First-principles data

* the reaction Ta(CH3)3Cl2* → Ta(CH3)3Cl* + Cl* on Al-terminated Al3Ta(110) precovered with 5.0 C2H5 per nm², 1.4 nm² cell: RPBE//rev-vdW-DF2 (remark: the barrier may be too high, as the path starts above the reactants' lowest state; the layer rearranges into a higher form than its reference, and a lower one may exist; it binds differently on the clean surface) energy of the transition state less that on the clean surface, both relative to the gas 1.21 eV
* α-cristobalite SiO$_2$ (101) with silanol number α$_{OH}$ = 4.9 nm⁻² (single silanols), O atom (in C3MnO3; bonded to C; one of 3 alike) of the adsorbed product of the step O-H* + Mn(MeCp)(CO)3 → O-Mn(CO)3* + MeCpH, adsorbed at an areal density of 0.61/nm²: PBEsol ΔSCF on r2SCAN+rVV10 geometries (remark: not checked against measurements; the product may have lower forms) core-level O 1s binding-energy shift (relative to O bonded to C in gaseous Mn(MeCp)(CO)3) 0.11 eV
* monoclinic zirconia in P2$_1$/c, Cl on the O site next to Sc on the Zr site, charge -1, spin 1/2, on the O site with 3 Zr at a mean 2.09 Å, about C1 symmetry, nucleus: Zr with 6 O at 2.11 to 2.28 Å and 1 Cl at 2.44 Å, with the most spin: r2SCAN on HSE06 geometries (remark: hardly checked against measurements for such a metal; much of the isotropic part may be the PAW potential's error; the isotropic part is numerically unsure by about 3 MHz; the orbital term is left out, and may be large; the isotropic part lacks core polarization; in a test radical the isotropic part was over 25% off the all-electron value) isotropic ⁹¹Zr hyperfine coupling a 46.8 MHz
* Sc/P co-substituted Pca2₁ HfO$_2$ (Sc on 3.12% of cation sites, P on 3.12% of cation sites), σ = 0, Hf$_{30}$ScPO$_{64}$ SQS (one configuration), homogeneous P reversal through P4_2/nmc: DFT (LDA) (remark: not checked against measurements; the tetragonal structure is distorted) switching barrier 48.1 meV per formula unit, energy of the reversed state relative to the start, with the dopants left in place 1.2 meV per formula unit, spontaneous polarization (half the charge switched along c) 51.7 μC/cm²
* zirconium diboride in P6/mmm, Ca on the Zr site, chemical-potential range limited by precipitation of the pure elements or by vacancies forming spontaneously, without other compounds as competing phases: optB86b-vdW on r2SCAN geometries (remark: not checked against measurements; may not be converged with the cell's size) solution energy (Zr-rich, Ca from bulk Ca) 2.44 eV, solution energy (B-rich, Ca from bulk Ca) -0.72 eV
* interstitially incorporated H close to where an amorphous Al$_2$O$_3$ film meets a single layer of MoS$_2$, 1.0 Å from interface 1 in a-Al$_2$O$_3$, bonded to 1 O for q = +1 and to 1 S for q = -1: HSE06+D3(BJ) (remark: one site in one model; one charge is only metastable; not converged with the cell's size; its depth differs with its charge; this method missed its lab check; includes rebonding) mass-weighted displacement ΔQ between the charge states (+1/-1) 9.5 amu^½ Å
* molybdenum disilicide in I4/mmm, Zr diffusing by the vacancy mechanism, replacing molybdenum, with a molybdenum-site vacancy as its partner: PBEsol on r2SCAN geometries (remark: not checked against measurements; may not be converged with the cell's size) solute-vacancy binding energy (positive if they attract) 0.09 eV
* N$_2$H$_4$* → 2 NH$_2$* on N(CH$_3$)$_2$-precovered Mo(110) (4.5 N(CH$_3$)$_2$/nm²), 1.12 nm² of surface per periodic cell: harmonic transition-state theory on RPBE//rev-vdW-DF2 (remark: the layer rearranges into a higher form than its reference, and a lower one may exist; the barrier may be too high, as the path starts above the reactants' lowest state; the reactant is unbound in this method, so this means little) log10 of the forward rate constant in s⁻¹ (200 °C) -0.2, log10 of the forward rate constant in s⁻¹ (300 °C) 2.0, log10 of the forward rate constant in s⁻¹ (400 °C) 3.6
* HZO in Pc, N on the O site, O site, 2 Hf + 1 Zr neighbours at a mean 2.11 Å, net moment 1 μB at charge +2 and 0 μB at charge +1, metastable form at charge +2: hybrid DFT (HSE06) (remark: the host also self-traps holes; such barriers missed their lab check, and real ones can be far lower) Marcus capture barrier (hole capture at charge +1) 0.01 eV
* cubic diamond (carbon), interstitial N, net spin moment: 1 μB for charge 0, 0 μB for charge -1: hybrid DFT (HSE06) (remark: such energies were too low in their lab check) vertical emission energy if radiative (electron capture at charge 0) 1.22 eV, vertical photoionization energy (electron release from charge -1) 1.33 eV, vertical emission energy if radiative (hole capture at charge -1) 3.96 eV, vertical photoionization energy (hole release from charge 0) 4.08 eV
* BN in F-43m, recoiling N atom, bonded to 4 B, 184-atom cell at 0 K, kicked along [-0.08 -1 -0.75], 33° from pointing at a bonded neighbour, on a line that passes 0.4 Å from the N atom 2.5 Å ahead: r2SCAN molecular dynamics (remark: not checked against measurements) energy stored in the relaxed damage (after a recoil of 32.6 eV) 14.61 eV, energy stored in the relaxed damage (after a recoil of 35.7 eV) 14.61 eV
* wurtzite AlN with Sr on 4.17% of the cation sites and Hf on 4.17% of the cation sites, stress-free, one quasi-random Al44Sr2Hf2N48 cell, lowest unconstrained path found for polarization reversal in 48 formula units: DFT (r2SCAN) (remark: not checked against measurements) switching barrier 74.1 meV per formula unit